| compound | space group | system | theory | remark | result | measured |
|---|---|---|---|---|---|---|
| triclinic Ca16Cr15VO48 | P-1 | - | r2SCAN+U | - | ΔE_f -2.7 eV per atom | - |
| cubic LiIn5S8 | F-43m | - | DFT-r2SCAN | - | ΔE_f -0.9 eV per atom | - |
| Pu5Ir3 | I4/mcm | - | DFT-r2SCAN | - | calculated energy band gap 0.0 eV | - |
| monoclinic barium hexathiohypodiphosphate | P2_1/c | - | r2SCAN+rVV10 | - | magnetic moment 0.0 μB per atom | - |
| trigonal Nb3W2Mo4 | P-3m1 | (0001) facet, slab: large | RPBE | - | RPBE adsorption energy of C 1.49 eV; RPBE adsorption energy of O -1.15 eV; RPBE adsorption energy difference E_ads(C) − E_ads(O) 2.64 eV | - |
| orthorhombic HfTaGe | Pnma | (210) facet | DFT-r2SCAN | - | r2SCAN molecular adsorption energy of H2 -0.66 eV | - |
| cubic ZnCoFe4O8 | F-43m | - | r2SCAN+U | - | incompressibility 184 GPa | - |
| zircon-type LuVO4 | I41/amd | - | DFT-r2SCAN | - | density 6.30 g/cc; ΔE vs. competing phases -196 meV atom⁻¹; E_coh 6.64 eV per atom | density 6.23 g/cm³ (zircon type) |
| CaPdSb | Pnma | (101) surface | RPBE | - | RPBE E_ad(OH) -1.00 eV; RPBE E_ad(OOH) 2.20 eV; difference in adsorption energies ΔΔE_ads(OH − OOH) at the RPBE level -3.196 eV | - |
| orthorhombic Ca3Ir2Ge2 | Pbcm | - | DFT-r2SCAN | - | cell volume per atom 22 Å3/atom | - |
| Li2Ni2N | P4/mmm | - | DFT-r2SCAN | - | elongation of the crystal's equilibrium form 1; flatness of the equilibrium crystal shape 1.15; largest {hkl} Wulff area fraction 39 %; average surface energy of the equilibrium crystal shape 1.13 J/m²; formation energy of a 5 nm nanoparticle -0.172 eV per atom | - |
| hexagonal Th5Pb4 | P6_3/mcm | (0001) facet | DFT-r2SCAN | - | γ_surf 1.1 J/m² | - |
| cubic Mg16TeS15 | I-43m | - | DFT-r2SCAN | - | mean sound velocity (Debye average) 3.36 km/s; fastest elastic wave speed in any crystal direction 6.68 km/s; minimum acoustic velocity v_min over all propagation directions 2.24 km/s; polycrystalline acoustic impedance 13.8 MRayl; minimum lattice thermal conductivity at room temperature (Cahill model) 0.75 W m-1 K-1 | - |
| monoclinic CsBi5S8 | C2/m | (100) facet | DFT-r2SCAN | - | γ_surf 0.2 J/m² | - |
| orthorhombic Nb13W3 | Amm2 | - | DFT-r2SCAN | - | calculated energy band gap 0.0 eV | - |
| tetragonal pentatungsten trisilicide | I4/mcm | (101) facet | DFT (LDA) | - | work function 4.9 eV | - |
| YZnAsO | P4/nmm | - | a search for surface states (r2SCAN) | - | calculated in-gap extent of unoccupied surface states below the bulk CBM 0.00 eV; calculated in-gap extent of occupied surface states above the bulk VBM 0.37 eV; calculated combined extension of occupied and unoccupied surface states into the gap 0.37 eV | - |
| orthorhombic tin monosulfide | Pnma | temperature: 300, carriers: holes, doping: 19 | r2SCAN's bands with HSE06+D3's correction to the gap (with spin-orbit coupling) | - | calculated E_g (with SOC) 0.90 eV | band gap 1.1 eV (herzenbergite, indirect) |
| CaIrO3-type magnesium metagermanate | - | vanadium incorporated on the germanium sublattice | r2SCAN, against HSE06's band edges | - | donor ionization energy 2.62 eV; deepest defect level measured from the nearest band edge 2.11 eV; acceptor CTL w.r.t. VBM 3.30 eV | - |
| cubic Sn15VTe16 | Im-3m | (310) facet | r2SCAN+rVV10 | - | γ_surf 0.4 J/m² | - |
| monoclinic Nb18Ga11Bi | C2 | - | DFT-r2SCAN | - | density 8.56 g/cc; ΔE vs. competing phases 46 meV atom⁻¹; E_coh 5.35 eV per atom; density of states at the Fermi energy 0.31 per eV per atom | - |
| D022 zirconium trialuminide | - | - | DFT-r2SCAN | - | calculated energy band gap 0.0 eV | ZrAl3 (tetragonal, I4/mmm): band gap 0 eV (a metal, no gap) |
| monoclinic Cu2Al2TeSe3 | C2 | - | r2SCANh | - | calculated energy band gap 2.1 eV | - |
| monoclinic Ti2WO6 | P2_1/c | - | r2SCAN+U | - | cell volume per atom 11 Å3/atom | - |
| antifluorite magnesium germanide | Fm-3m | Li(Mg) defect | the study of a defect (r2SCAN, against HSE06's band edges) | - | mid-gap defect formation energy in the most favourable chemical-potential limit 0.01 eV | - |
| trigonal hafnium diselenide | P-3m1 | Br(Se) defect | a hydrogen-like model (on r2SCAN+rVV10's band mass) | a hydrogen-like estimate | E_C − E_D (HSE06) 0.01 eV; ionisation energy of the defect's deepest level with respect to the nearer band edge (HSE06) 0.01 eV | - |
| cubic BaSrGaTaO6 | F-43m | - | DD-r2SCANH with spin-orbit coupling | - | calculated energy band gap 6.4 eV | - |
| monoclinic ScHfN2 | C2/m | (101) facet | DFT-r2SCAN | - | work function 1.8 eV | - |
| tetragonal MgBe8Cd7Ge16P32 | I-4 | - | r2SCANh | - | ΔE_f -0.2 eV per atom | - |
| tetragonal Ta4NbC4 | I4/m | dilute Rh dopant | DFT-r2SCAN | - | dissolution energy of rhodium 0.80 eV; enthalpy of solution of Rh at saturation 1.44 eV; Rh solute misfit volume ΔV -0.6 Å3 | - |
| cubic Mg2AuGa | Fm-3m | neutral V(Mg) defect | DFT-r2SCAN | - | vacancy-induced Δμ_tot 0.00 μ_B | - |
| orthorhombic Ni3RuGe2 | Pmc2_1 | (130) facet, without spin polarization | DFT-r2SCAN | - | γ_surf 1.9 J/m² | - |